cubic NbIrCu4 (space group F-43m) was studied in optB88-vdW, where its electronic density of states near the Fermi level (within about 0.4 eV) equals 0.351 states/eV per atom.
tetragonal RhSn2 (space group I4/mcm) was studied in HSE06, where its electronic density of states near the Fermi level (within about 0.4 eV) equals 0.299 states/eV per atom.
Neutral antisite Te on the Pd sublattice (next to 2 Sb and 4 Te) in trigonal Pd2SbTe3 (space group P-3) (calculated in a cell of 36 atoms) was studied in MS-B86bl, where its electronic density of states near the Fermi level (within about 0.4 eV) equals 0.482 states/eV per atom.
Within SCAN, a neutral Al vacancy (9-fold site) in Ti6Rh7Al16 (space group Fm-3m) (29-atom cell) is found to have an electronic density of states near the Fermi level (within about 0.4 eV) of 0.613 states/eV per atom.
A substitutional Sb impurity at the Sn site (site 2 of 2) in monoclinic ZrTaSn2S8 (space group P2/m) (substituted fraction x = 1/4) was studied in r²SCAN, where its electronic density of states near the Fermi level (within about 0.4 eV) equals 0.312 states/eV per atom.
Within r²SCAN, neutral antisite Y on the Ga sublattice (5-fold site) in tetragonal YGa6 (space group P4/nbm) (calculated in a cell of 28 atoms) is found to have an electronic density of states near the Fermi level (within about 0.4 eV) of 0.305 states/eV per atom.
Within HSE06, a neutral Mo vacancy in Zr2MoRh (space group P4/mmm) (32-atom cell) is found to have an electronic density of states near the Fermi level (within about 0.4 eV) of 0.705 states/eV per atom.
A neutral Pd-on-Mg antisite in MgPt6Pd (space group Fm-3m) (32-atom cell) was studied in r²SCAN, where its electronic density of states near the Fermi level (within about 0.4 eV) equals 1.087 states/eV per atom.
Within rVV10, AgAl7 (space group Fm-3m) is found to have an electronic density of states near the Fermi level (within about 0.4 eV) of 0.381 states/eV per atom.
Within GAM, a substitutional Bi impurity at the Te site (site 3 of 8) in trigonal HfZr2PtTe8 (space group P3m1) (substituted fraction x = 1/32) (remark: doubtful) is found to have an electronic density of states near the Fermi level (within about 0.4 eV) of 0.312 states/eV per atom.
Co substituting for Pt in Ti2Pt (space group I4/mmm) (1 in 9) was studied in r2SCAN+rVV10, where its electronic density of states near the Fermi level (within about 0.4 eV) equals 0.645 states/eV per atom.
Within HSE12s, a neutral vacant Zn site in hexagonal Mg6ZnAl (space group P-6m2) (calculated in a cell of 48 atoms) is found to have an electronic density of states near the Fermi level (within about 0.4 eV) of 0.331 states/eV per atom.
A substitutional Br impurity at the S site (site 3 of 4) in trigonal Hf3NbS8 (space group P-3m1) (substituted fraction x = 1/24) was studied in rVV10, where its electronic density of states near the Fermi level (within about 0.4 eV) equals 0.340 states/eV per atom.
tetragonal MoPd6Zn (space group P4/mmm) was studied in r²SCAN, where its electronic density of states near the Fermi level (within about 0.4 eV) equals 0.571 states/eV per atom.
A neutral vacant Si site in tetragonal Y2Pt5Si2 (space group P4/mmm) (calculated in a cell of 36 atoms) was studied in r2SCAN+SOC, where its electronic density of states near the Fermi level (within about 0.4 eV) equals 0.368 states/eV per atom.
A substitutional Mn impurity at the Cr site in orthorhombic VCr2AlB4 (space group Pmmm) (substituted fraction x = 1/8) was studied in MS-B86bl, where its electronic density of states near the Fermi level (within about 0.4 eV) equals 0.370 states/eV per atom.